First-principles data

We ran r2SCAN+rVV10 on LaTaN2S (P3m1) and found that its magnetization M is 0.00 μ_B/atom.
We ran r²SCAN on LiTi5Sb3 (P63/mcm) and found that its magnetization M is 0.07 μ_B/atom.
When intermetallic BaCd2Sn2 (I4/mmm) is calculated with r²SCAN, the magnetization M is 0.00 μ_B/atom.
We ran r2SCAN+rVV10 on Ge-fresnoite (Ba2TiGe2O8) (P4bm) and found that its magnetization M is 0.00 μ_B/atom.